According to r2SCAN meta-GGA, monoclinic NbMoS₃ (P2₁/m) has an imaginary part of the dielectric constant due to interband transitions at 3 eV of 11 and an imaginary part of the dielectric constant due to interband transitions at 5 eV of 10. According to r2SCAN meta-GGA, MoNiGa (Imma) has an imaginary part of the dielectric constant due to interband transitions at 0.5 eV of 76, an imaginary part of the dielectric constant due to interband transitions at 0.75 eV of 42, an imaginary part of the dielectric constant due to interband transitions at 1 eV of 47, an imaginary part of the dielectric constant due to interband transitions at 1.25 eV of 38, an imaginary part of the dielectric constant due to interband transitions at 1.5 eV of 37 and an imaginary part of the dielectric constant due to interband transitions at 2 eV of 28. According to r2SCAN meta-GGA, tetragonal Nb₅Ga₃ (I4/mcm) has an imaginary part of the dielectric constant due to interband transitions at 0.5 eV of 87, an imaginary part of the dielectric constant due to interband transitions at 0.75 eV of 39, an imaginary part of the dielectric constant due to interband transitions at 1 eV of 38, an imaginary part of the dielectric constant due to interband transitions at 1.25 eV of 31, an imaginary part of the dielectric constant due to interband transitions at 1.5 eV of 29 and an imaginary part of the dielectric constant due to interband transitions at 2 eV of 23. At the r2SCAN meta-GGA level, tetragonal Pd₇SnSb₂As₂ (I4/mmm) shows an imaginary part of the dielectric constant due to interband transitions at 3 eV of 9.1 and an imaginary part of the dielectric constant due to interband transitions at 5 eV of 5.0. According to r2SCAN meta-GGA, cubic MnPd₇ (Fm-3m) has an imaginary part of the dielectric constant due to interband transitions at 3 eV of 11 and an imaginary part of the dielectric constant due to interband transitions at 5 eV of 6.2. At the r2SCAN meta-GGA level, tetragonal SrFeCoP₂ (I-4m2) shows an imaginary part of the dielectric constant due to interband transitions at 0.5 eV of 24, an imaginary part of the dielectric constant due to interband transitions at 0.75 eV of 22, an imaginary part of the dielectric constant due to interband transitions at 1 eV of 18, an imaginary part of the dielectric constant due to interband transitions at 1.25 eV of 27, an imaginary part of the dielectric constant due to interband transitions at 1.5 eV of 18 and an imaginary part of the dielectric constant due to interband transitions at 2 eV of 14. At the r2SCAN+U level, cubic Rb₃Mn₄F₁₂ (Im-3m) shows an imaginary part of the dielectric constant due to interband transitions at 0.5 eV of 2.7, an imaginary part of the dielectric constant due to interband transitions at 0.75 eV of 0.65, an imaginary part of the dielectric constant due to interband transitions at 1 eV of 0.25, an imaginary part of the dielectric constant due to interband transitions at 1.25 eV of 0.13, an imaginary part of the dielectric constant due to interband transitions at 1.5 eV of 0.09 and an imaginary part of the dielectric constant due to interband transitions at 2 eV of 0.01. At the r2SCAN meta-GGA level, tetragonal Ca₅Au₂Sn (I4/mcm) shows an imaginary part of the dielectric constant due to interband transitions at 0.5 eV of 88, an imaginary part of the dielectric constant due to interband transitions at 0.75 eV of 43, an imaginary part of the dielectric constant due to interband transitions at 1 eV of 21, an imaginary part of the dielectric constant due to interband transitions at 1.25 eV of 12, an imaginary part of the dielectric constant due to interband transitions at 1.5 eV of 12 and an imaginary part of the dielectric constant due to interband transitions at 2 eV of 15. At the r2SCAN meta-GGA level, Sc2Ru3Ga2 (C2/m) shows an imaginary part of the dielectric constant due to interband transitions at 0.5 eV of 33, an imaginary part of the dielectric constant due to interband transitions at 0.75 eV of 40, an imaginary part of the dielectric constant due to interband transitions at 1 eV of 43, an imaginary part of the dielectric constant due to interband transitions at 1.25 eV of 40, an imaginary part of the dielectric constant due to interband transitions at 1.5 eV of 34 and an imaginary part of the dielectric constant due to interband transitions at 2 eV of 25. At the r2SCAN meta-GGA level, monoclinic Nb₂Rh₅Pt₅ (C2/m) shows an imaginary part of the dielectric constant due to interband transitions at 0.5 eV of 132, an imaginary part of the dielectric constant due to interband transitions at 0.75 eV of 83, an imaginary part of the dielectric constant due to interband transitions at 1 eV of 66, an imaginary part of the dielectric constant due to interband transitions at 1.25 eV of 51, an imaginary part of the dielectric constant due to interband transitions at 1.5 eV of 47 and an imaginary part of the dielectric constant due to interband transitions at 2 eV of 41. According to r2SCAN meta-GGA, FeCo2Ir (Fm-3m) has an imaginary part of the dielectric constant due to interband transitions at 0.5 eV of 39, an imaginary part of the dielectric constant due to interband transitions at 0.75 eV of 29, an imaginary part of the dielectric constant due to interband transitions at 1 eV of 22, an imaginary part of the dielectric constant due to interband transitions at 1.25 eV of 19, an imaginary part of the dielectric constant due to interband transitions at 1.5 eV of 22 and an imaginary part of the dielectric constant due to interband transitions at 2 eV of 24. According to r2SCAN meta-GGA, CoGe2 (Cmce) has an imaginary part of the dielectric constant due to interband transitions at 0.5 eV of 55, an imaginary part of the dielectric constant due to interband transitions at 0.75 eV of 42, an imaginary part of the dielectric constant due to interband transitions at 1 eV of 24, an imaginary part of the dielectric constant due to interband transitions at 1.25 eV of 20, an imaginary part of the dielectric constant due to interband transitions at 1.5 eV of 18 and an imaginary part of the dielectric constant due to interband transitions at 2 eV of 14. According to r2SCAN meta-GGA, hexagonal SrPt₄B (P6/mmm) has an imaginary part of the dielectric constant due to interband transitions at 0.5 eV of 45, an imaginary part of the dielectric constant due to interband transitions at 0.75 eV of 38, an imaginary part of the dielectric constant due to interband transitions at 1 eV of 32, an imaginary part of the dielectric constant due to interband transitions at 1.25 eV of 37, an imaginary part of the dielectric constant due to interband transitions at 1.5 eV of 28 and an imaginary part of the dielectric constant due to interband transitions at 2 eV of 21. At the r2SCAN meta-GGA level, tetragonal NbRh₃Ga₂ (P4/mmm) shows an imaginary part of the dielectric constant due to interband transitions at 0.5 eV of 18, an imaginary part of the dielectric constant due to interband transitions at 0.75 eV of 21, an imaginary part of the dielectric constant due to interband transitions at 1 eV of 25, an imaginary part of the dielectric constant due to interband transitions at 1.25 eV of 28, an imaginary part of the dielectric constant due to interband transitions at 1.5 eV of 27 and an imaginary part of the dielectric constant due to interband transitions at 2 eV of 25. According to r2SCAN meta-GGA, orthorhombic ScPt₂Zn (Pmmn) has an imaginary part of the dielectric constant due to interband transitions at 0.5 eV of 33, an imaginary part of the dielectric constant due to interband transitions at 0.75 eV of 31, an imaginary part of the dielectric constant due to interband transitions at 1 eV of 28, an imaginary part of the dielectric constant due to interband transitions at 1.25 eV of 23, an imaginary part of the dielectric constant due to interband transitions at 1.5 eV of 26 and an imaginary part of the dielectric constant due to interband transitions at 2 eV of 17. According to r2SCAN meta-GGA, hexagonal LaIr₆Ge₆ (P6/mmm) has an imaginary part of the dielectric constant due to interband transitions at 3 eV of 15 and an imaginary part of the dielectric constant due to interband transitions at 5 eV of 10. At the r2SCAN meta-GGA level, Sc2Ni2Zn3 (C2/m) shows an imaginary part of the dielectric constant due to interband transitions at 3 eV of 14 and an imaginary part of the dielectric constant due to interband transitions at 5 eV of 6.6. At the r2SCAN meta-GGA level, orthorhombic TaNbW (Fmm2) shows an imaginary part of the dielectric constant due to interband transitions at 0.5 eV of 58, an imaginary part of the dielectric constant due to interband transitions at 0.75 eV of 30, an imaginary part of the dielectric constant due to interband transitions at 1 eV of 20, an imaginary part of the dielectric constant due to interband transitions at 1.25 eV of 17, an imaginary part of the dielectric constant due to interband transitions at 1.5 eV of 17 and an imaginary part of the dielectric constant due to interband transitions at 2 eV of 20. At the r2SCAN meta-GGA level, rhombohedral Ba₂Pt₆GaP (R-3m) shows an imaginary part of the dielectric constant due to interband transitions at 3 eV of 13 and an imaginary part of the dielectric constant due to interband transitions at 5 eV of 5.2. At the r2SCAN meta-GGA level, Mo3NiRh4 (I4/mmm) shows an imaginary part of the dielectric constant due to interband transitions at 3 eV of 28 and an imaginary part of the dielectric constant due to interband transitions at 5 eV of 9.1. At the r2SCAN meta-GGA level, monoclinic Pt₂As (C2/m) shows an imaginary part of the dielectric constant due to interband transitions at 0.5 eV of 50, an imaginary part of the dielectric constant due to interband transitions at 0.75 eV of 52, an imaginary part of the dielectric constant due to interband transitions at 1 eV of 45, an imaginary part of the dielectric constant due to interband transitions at 1.25 eV of 35, an imaginary part of the dielectric constant due to interband transitions at 1.5 eV of 30 and an imaginary part of the dielectric constant due to interband transitions at 2 eV of 21. According to r2SCAN meta-GGA, tetragonal MnFe₃Si₈ (P4/mmm) has an imaginary part of the dielectric constant due to interband transitions at 3 eV of 12 and an imaginary part of the dielectric constant due to interband transitions at 5 eV of 18. According to r2SCAN meta-GGA, cubic MgPtAgZn (F-43m) has an imaginary part of the dielectric constant due to interband transitions at 0.5 eV of 34, an imaginary part of the dielectric constant due to interband transitions at 0.75 eV of 66, an imaginary part of the dielectric constant due to interband transitions at 1 eV of 24, an imaginary part of the dielectric constant due to interband transitions at 1.25 eV of 12, an imaginary part of the dielectric constant due to interband transitions at 1.5 eV of 6.5 and an imaginary part of the dielectric constant due to interband transitions at 2 eV of 2.7. At the r2SCAN meta-GGA level, ZrMnAl (Imma) shows an imaginary part of the dielectric constant due to interband transitions at 3 eV of 13 and an imaginary part of the dielectric constant due to interband transitions at 5 eV of 7.7.